ordered LiAl<sub>0.75</sub>Ga<sub>0.25</sub>Se<sub>2</sub> [I-4m2]
functional: GGA-PBEsol
mixing energy relative to LiGaSe<sub>2</sub> and LiAlSe<sub>2</sub> in the P-4m2 structure: 0.484 meV per atom